First-principles data

(101) surface of α-cristobalite SiO2 with 4.9 Q³ silanols/nm², band of the symmetric N-C stretch of CH3 bonded to N (3 modes per cell) at the reacting site after the step Zn-O-H* + Hf(NMe2)4 → Zn-O-Hf(NMe2)3* + HNMe2 (earlier: ZnMe2 binds at O-H and loses Me as CH4, then H2O replaces the grafted group's Me with OH, releasing CH4), supercell cross-section 1.6 nm² by rev-vdW-DF2 (remark: not checked against measurements; the product may have lower forms) → infrared intensity I⊥ (per cell, field perpendicular to the surface plane) 16 km/mol